In2Al4AsPSb4 [Cm], +2.25% shear strain between [001] and [010] / r2SCAN / strain energy 1.497 meV per atom / τ_shear 0.745 GPa
Sr4ZnCdSi4O2S12 [P-4], +2% uniaxial strain along [100] / r2SCAN / strain energy 1.865 meV per atom / uniaxial stress (+ tensile, − compressive) 1.303 GPa
Tl3GaAlSb5 [Imm2], -0.8% biaxial strain in the (010) plane / PET-OMat-S (machine-learned potential) / strain energy 1.024 meV per atom / ⟨σ∥⟩ (tension positive) -0.571 GPa
VReFe4 [F-43m], -2% biaxial strain in the (001) plane / MACE-MPA-0 (machine-learned potential) / strain energy 12.00 meV per atom / ⟨σ∥⟩ (tension positive) -8.345 GPa
NaLaTi2O6 (sodium lanthanum titanate) [P4/mmm], +2% biaxial strain in the (100) plane / PBEsol / strain energy 10.47 meV per atom / ⟨σ∥⟩ (tension positive) 7.259 GPa
Ni2SiO4 (nickel(II) orthosilicate) [Fd-3m], +3% biaxial strain in the (001) plane / MACE-MPA-0 (machine-learned potential) / strain energy 19.84 meV per atom / ⟨σ∥⟩ (tension positive) 10.33 GPa
Hf2Ir2Co2GaAl [P-4m2], -2.4% biaxial strain in the (001) plane / MACE-MPA-0 (machine-learned potential) / strain energy 4.147 meV per atom / ⟨σ∥⟩ (tension positive) -1.607 GPa
TiHf2NbO8 [Cm], +1.2% uniaxial strain along [001] / PBEsol / strain energy 1.183 meV per atom / uniaxial stress (+ tensile, − compressive) 2.728 GPa
MoW5Ir4Ni2 [Cm], +1.2% biaxial strain in the (001) plane / PET-OMAD-S (machine-learned potential) / strain energy 4.671 meV per atom / ⟨σ∥⟩ (tension positive) 4.386 GPa
In3Ga3P2As4 [P3m1], +2.4% biaxial strain in the (11-20) plane, other dimensions held / SG4 / strain energy 11.95 meV per atom / ⟨σ∥⟩ (tension positive) 3.299 GPa
triclinic CaGe2O5, +3% biaxial strain in the (010) plane, other dimensions held / PET-MAD-S 1.6 (machine-learned potential) / strain energy 20.63 meV per atom / ⟨σ∥⟩ (tension positive) 9.101 GPa
SrCu2GeS4 [P3221], +4.5% uniaxial strain along [11-20] / PBEsol / strain energy 9.325 meV per atom / uniaxial stress (+ tensile, − compressive) 3.477 GPa
TaFeGa5 [P4/mmm], -0.75% biaxial strain in the (001) plane / LDA / strain energy 0.858 meV per atom / ⟨σ∥⟩ (tension positive) -1.493 GPa
TiPd3 [Pmmn], +1.5% biaxial strain in the (001) plane / MEAM (force field) / strain energy 5.023 meV per atom / ⟨σ∥⟩ (tension positive) 3.519 GPa
stannite-type Cu2HgGeS4, -1% biaxial strain in the (100) plane / r2SCAN / strain energy 1.005 meV per atom / ⟨σ∥⟩ (tension positive) -0.817 GPa
FeIr3Ga2 [P4/mmm], -1% biaxial strain in the (110) plane / SevenNet-0 (machine-learned potential) / strain energy 2.504 meV per atom / ⟨σ∥⟩ (tension positive) -2.917 GPa
Y4Co3Zn [Pmm2], +0.5% biaxial strain in the (010) plane / MACE-MPA-0 (machine-learned potential) / strain energy 0.192 meV per atom / ⟨σ∥⟩ (tension positive) 0.294 GPa
Hg5S3Se2 [Cm], +2.4% uniaxial strain along [010] / PET-OMAD-S (machine-learned potential) / strain energy 1.989 meV per atom / uniaxial stress (+ tensile, − compressive) 1.004 GPa
Zr4NbCN4 [R3m], +3.6% biaxial strain in the (0001) plane, other dimensions held / PET-MAD-S 1.6 (machine-learned potential) / strain energy 49.30 meV per atom / ⟨σ∥⟩ (tension positive) 17.14 GPa
Sn4CSi3 [Amm2], -1% biaxial strain in the (001) plane / PET-MAD-S 1.6 (machine-learned potential) / strain energy 1.487 meV per atom / ⟨σ∥⟩ (tension positive) -0.993 GPa
In2Si2O7 [C2/m], -3% biaxial strain in the (010) plane / r2SCAN / strain energy 18.80 meV per atom / ⟨σ∥⟩ (tension positive) -8.062 GPa
Li2TlGaSe4 [I-42m], +4.5% shear strain between [001] and [110] / PET-MAD-S 1.6 (machine-learned potential) / strain energy 3.066 meV per atom / τ_shear 0.892 GPa
LaSn2BiO6 [R-3], +1.5% uniaxial strain along [11-20] / PET-OMAD-S (machine-learned potential) / strain energy 0.398 meV per atom / uniaxial stress (+ tensile, − compressive) 0.727 GPa
CrFe4Rh [F-43m], +1.5% biaxial strain in the (001) plane / SevenNet-0 (machine-learned potential) / strain energy 3.698 meV per atom / ⟨σ∥⟩ (tension positive) 3.370 GPa
Y2Pt2In [P4/mbm], +3% biaxial strain in the (001) plane / r²SCAN+SOC / strain energy 19.24 meV per atom / ⟨σ∥⟩ (tension positive) 4.618 GPa
C7H9NO2Se [P1], +1.2% uniaxial strain along [001] / rVV10 (remark: doubtful: the cell isn't fully relaxed) / strain energy 0.155 meV per atom / uniaxial stress (+ tensile, − compressive) 0.471 GPa
HgTa2O6 [P42/mnm], -3% biaxial strain in the (001) plane / r2SCAN / strain energy 18.93 meV per atom / ⟨σ∥⟩ (tension positive) -7.688 GPa
Sr2CoWO6 (strontium cobalt tungstate) [Fm-3m], +1.6% biaxial strain in the (001) plane, other dimensions held / PET-OMat-S (machine-learned potential) / strain energy 5.560 meV per atom / ⟨σ∥⟩ (tension positive) 4.192 GPa
Ba2La2O5 [P21/c], -0.75% biaxial strain in the (001) plane / PET-OMat-S (machine-learned potential) / strain energy 0.814 meV per atom / ⟨σ∥⟩ (tension positive) -0.939 GPa
hexagonal Ge2Bi2Te5 [P-3m1], -2.4% biaxial strain in the (0001) plane / LDA / strain energy 9.400 meV per atom / ⟨σ∥⟩ (tension positive) -2.183 GPa
C3H5N9 [P-1], -1% biaxial strain in the (001) plane / rVV10 / strain energy 0.331 meV per atom / ⟨σ∥⟩ (tension positive) -0.552 GPa
HgZn4S2Te3 [R3m], +1% biaxial strain in the (0001) plane, other dimensions held / BEEF-vdW / strain energy 1.350 meV per atom / ⟨σ∥⟩ (tension positive) 0.913 GPa